r²SCAN on HSE06 geometries gives C at an interstitial site complexed with substitutional Ge in elemental silicon (Si) (charge -1, spin 1/2, about Cs symmetry, nucleus: Si with 4 Si at 2.36 to 2.43 Å, 5.72 Å from the atom with the most spin) (remark: the isotropic part lacks core polarization) a ²⁹Si isotropic hf coupling (A_xx + A_yy + A_zz)/3 of -73.8 MHz and an anisotropic ²⁹Si hyperfine constant b (A∥ = a + 2b) of -3.85 MHz.